Computed values

amorphous InGaZnO4 with a low mass density of 5.53 g cm⁻³, Ga atom (bonded to 4 O; 3.95 Å from the defect) at interstitial H (charge +1; as a hydroxyl; nearest metals Zn at 2.4 Å, Ga at 2.5 Å, Ga at 2.5 Å, In at 2.6 Å and In at 3.0 Å)
functional: DFT (r2SCAN)
remark: not checked against measurements; a learned potential made the glass; without the cell's charged background, about 0.2 eV higher per unit of positive charge; with the core hole its sign may differ
initial-state Ga 1s core-level shift (CLS) from the mean Ga binding energy in the defect-free film: 0.24 eV
initial-state Ga 1s core-level binding energy shift relative to the same atom in the defect-free structure: 0.03 eV